First-principles data

When an extra Ir atom in organosilicate glass (SiCOH) with one methyl group to each Si (charge +2, Fermi level at mid-gap, mean over cells' lowest sites) is calculated with r2SCAN+rVV10 on r2SCAN geometries (remark: not checked against measurements; the glass is a bond-switching model), the solution energy with respect to elemental bulk Ir is 8.10 eV and the E_sol (ref. free Ir atom) is 0.53 eV. When the V_N–Br complex in MoN (space group Pnma) (6 Mo and 8 N around Br, counting N vacancy formation relative to pure N, Br supplied by HBr with loss of H2) is calculated with r2SCAN+rVV10 on rescaled r2SCAN geometries (remark: not checked against measurements; the defect's cell may have distorted, which slightly raises its energy), the solution energy without ZPE correction is 6.55 eV and the zero-point-corrected dissolution energy (zero-point term from r²SCAN) is 6.58 eV. We ran DFT (r2SCAN) on Pd_Mo in MoC (space group P-6m2) (remark: not checked against measurements) and found that its dissolution energy of Pd with elemental bulk Pd and Mo as reference states is 3.30 eV. We ran r2SCAN+rVV10 on rescaled r2SCAN geometries on the V_W–F complex in WSi2 (space group I4/mmm) (F neighboring 1 Si, incl. W vacancy formation, μ_F from HF with H2 as product, μ_W from pure W) (remark: not checked against measurements; vacancy energies converge slowly with the cell's size in this crystal) and found that its solution energy without ZPE correction is 4.29 eV and its zero-point-corrected dissolution energy (zero-point term from r²SCAN) is 4.24 eV. When Ge_Nb in NbN (space group P-6m2) is calculated with RPBE on r2SCAN geometries (remark: not checked against measurements), the dissolution energy of Ge with elemental bulk Ge and Nb as reference states is 4.30 eV. When Ga_O in IrO2 (space group P42/mnm) (chemical potentials bounded by the elemental phases or spontaneous vacancy formation, competing compounds not considered) is calculated with optB86b-vdW on r2SCAN geometries (remark: not checked against measurements), the dissolution energy of Ga from bulk Ga (Ir-rich) is 2.99 eV and the dissolution energy of Ga from bulk Ga (O-rich) is 4.41 eV. We ran optB86b-vdW on r2SCAN geometries on In_i in TaN (space group P-62m) (remark: not checked against measurements; may not be converged with the cell's size; it pushes an atom of N off its site) and found that its In defect formation energy (reference: elemental bulk In) is 11.47 eV. When an extra Mo atom in amorphous Sc2O3 (charge +6, Fermi level at mid-gap, mean over cells' lowest sites) is calculated with PBEsol on r2SCAN geometries (remark: not checked against measurements; a learned potential made the glass), the solution energy with respect to elemental bulk Mo is 0.34 eV and the E_sol (ref. free Mo atom) is -6.78 eV. When oxygen trapped by the vanadium vacancy in V2N (space group P-31m) (5 V and 2 N around the O atom, energy to form the vacancy counted, O2 gas as the O source, removed V placed in a pure V reservoir) is calculated with DFT (r2SCAN) (remark: not checked against measurements), the solution energy without ZPE correction is -0.71 eV and the solution energy E_sol including zero-point energy is -0.67 eV. When Cr_Ta in Ta4N3 (space group I4/mmm) (ordered-vacancy NaCl-type structure, most stable of the symmetry-inequivalent sites) is calculated with PBEsol on r2SCAN geometries (remark: not checked against measurements), the dissolution energy of Cr with elemental bulk Cr and Ta as reference states is 1.39 eV. We ran DFT (r2SCAN) on the V_Si–P complex in TiSi2 (space group Cmcm) (lowest-energy Si site, P coordinated by 2 Si and 6 Ti, vacancy formation energy included, P from PH3 with H2 released, Si referenced to the pure element) (remark: not checked against measurements) and found that its solution energy without ZPE correction is -0.06 eV and its solution energy E_sol including zero-point energy is -0.24 eV. When Sb_Ti in Ti2N (space group P42/mnm) is calculated with optB86b-vdW on r2SCAN geometries (remark: not checked against measurements; may not be converged with the cell's size), the dissolution energy of Sb with elemental bulk Sb and Ti as reference states is 4.33 eV. When Ir_Ti in TiSi (space group Pnma) is calculated with RPBE on r2SCAN geometries (remark: not checked against measurements), the dissolution energy of Ir with elemental bulk Ir and Ti as reference states is 1.68 eV. We ran optB86b-vdW on r2SCAN geometries on Na on Mo's site in Mo2N (space group I41/amd) (remark: not checked against measurements; the host's order may not be its lowest; the perfect host can distort, which makes this less sure; may not be converged with the cell's size) and found that its dissolution energy of Na with elemental bulk Na and Mo as reference states is 0.49 eV. We ran r2SCAN+rVV10 on r2SCAN geometries on an In atom inserted into amorphous Zr2Al2O7 (charge state +1, E_F at midgap, averaged over the lowest-energy site of each cell) (remark: not checked against measurements; a learned potential made the glass) and found that its solution energy with respect to elemental bulk In is 0.99 eV and its E_sol (ref. free In atom) is -1.66 eV. When In_Nb in Nb4N3 (space group I4/mmm) (energetically preferred site among the inequivalent ones) is calculated with DFT (r2SCAN) (remark: not checked against measurements), the dissolution energy of In with elemental bulk In and Nb as reference states is 3.47 eV. We ran RPBE on rescaled r2SCAN geometries on C_i in Re (space group P63/mmc) (most favorable site, C 6-fold coordinated to Re, μ_C referenced to CH4 consumed and H2 formed) (remark: the same calculation in r2SCAN missed its lab check on heats of solution) and found that its solution energy without ZPE correction is 1.62 eV and its zero-point-corrected dissolution energy (zero-point term from r²SCAN) is 1.10 eV. We ran DFT (r2SCAN) on Pt_C in W2C (space group P-31m) (lowest-energy inequivalent site, rich limits bounded by the elemental phases or spontaneous vacancy formation, competing compounds not considered) (remark: not checked against measurements) and found that its dissolution energy of Pt from bulk Pt (W-rich) is 4.55 eV and its dissolution energy of Pt from bulk Pt (C-rich) is 4.63 eV. We ran rev-vdW-DF2 on r2SCAN+rVV10 geometries on one triplet O2 molecule in Ta2O5 in the amorphous state (min.-energy site, 1 cell, d(center–nearest atom) = 3.24 Å in pristine glass, min. contact d(O···O) = 2.95 Å) (remark: not checked against measurements; a learned potential made the glass; the search can miss sites where the gas takes an electron or reacts) and found that its solution energy E_sol (gas-phase reference, negative = bound) is -0.29 eV. We ran r2SCAN+rVV10 on r2SCAN geometries on an Rh atom inserted into amorphous As2Se3 (charge state -1, E_F at midgap, averaged over the lowest-energy site of each cell) (remark: not checked against measurements; a learned potential made the glass; the guest binds to a flaw of the glass in some cells) and found that its solution energy with respect to elemental bulk Rh is -0.71 eV and its E_sol (ref. free Rh atom) is -6.50 eV. When an extra Rh atom in amorphous SiO2 of low density (charge 0, mean over cells' lowest sites) is calculated with PBEsol on r2SCAN geometries (remark: not checked against measurements; the glass is a bond-switching model), the solution energy with respect to elemental bulk Rh is 4.30 eV and the E_sol (ref. free Rh atom) is -2.37 eV. We ran DFT (r2SCAN) on K_Ir in IrAl (space group Pm-3m) (remark: not checked against measurements; the ideal crystal is unstable in this method) and found that its dissolution energy of K with elemental bulk K and Ir as reference states is 6.67 eV. We ran HSE06 on r2SCAN geometries on an Ir atom inserted into amorphous Hf2Si2O5N2 (charge state +3, E_F at midgap, averaged over the lowest-energy site of each cell) (remark: not checked against measurements; a learned potential made the glass) and found that its E_sol (ref. free Ir atom) is -2.18 eV. When interstitial Pt in a-SiCN:H with 39 at.% H (charge state +1, E_F at midgap, averaged over the lowest-energy site of each cell) is calculated with DD-PBE0 on r2SCAN geometries (remark: not checked against measurements; the glass is a bond-switching model), the E_sol (ref. free Pt atom) is -2.51 eV. We ran RPBE on rescaled r2SCAN geometries on O_i in Ti2AlN (space group P63/mmc) (energetically preferred site, O with 3 Al and 2 Ti neighbors, referenced to O2 gas) (remark: not checked against measurements) and found that its solution energy without ZPE correction is -3.03 eV and its zero-point-corrected dissolution energy (zero-point term from r²SCAN) is -2.99 eV. We ran r2SCAN+rVV10 on one Ne atom in Zr2Al2O7 in the amorphous state (at the minimum-energy site of one simulation cell, centre 2.14 Å from the closest atom of the guest-free glass, closest contact Ne···O = 2.36 Å) (remark: not checked against measurements; a learned potential made the glass) and found that its solution energy E_sol (gas-phase reference, negative = bound) is 0.89 eV and its ZPE correction to the solution energy is 0.05 eV. When one He atom in SnO2 in the amorphous state (at the minimum-energy site of one simulation cell, centre 1.52 Å from the closest atom of the guest-free glass, closest contact He···O = 2.33 Å) is calculated with r2SCAN on r2SCAN+rVV10 geometries (remark: not checked against measurements; a learned potential made the glass; bonds of the glass change), the solution energy E_sol (gas-phase reference, negative = bound) is 0.40 eV. When an extra Sc atom in hydrogenated amorphous silicon nitride (SiN:H) with 20% H (charge 0, mean over cells' lowest sites) is calculated with DFT (r2SCAN) (remark: not checked against measurements; the glass is a bond-switching model; the guest binds to a flaw of the glass in some cells), the solution energy with respect to elemental bulk Sc is -0.97 eV and the E_sol (ref. free Sc atom) is -4.98 eV. When Rh_i in Mo2C (space group Pbcn) is calculated with RPBE on r2SCAN geometries (remark: not checked against measurements), the Rh defect formation energy (reference: elemental bulk Rh) is 4.86 eV. When interstitial Ir in Ti2AlC (space group P63/mmc) is calculated with PBEsol on r2SCAN geometries (remark: not checked against measurements), the Ir defect formation energy (reference: elemental bulk Ir) is -0.17 eV. When an extra Pt atom in fluorosilicate glass (SiOF) with 7% F (charge +2, Fermi level at mid-gap, mean over cells' lowest sites) is calculated with DD-PBE0 on r2SCAN geometries (remark: not checked against measurements; the glass is a bond-switching model), the E_sol (ref. free Pt atom) is 0.71 eV. We ran RPBE on r2SCAN geometries on an extra Re atom in amorphous W64B20N16 (relaxed from the largest voids, mean over sites) (remark: not checked against measurements; a learned potential made the glass) and found that its solution energy with respect to elemental bulk Re is 0.80 eV.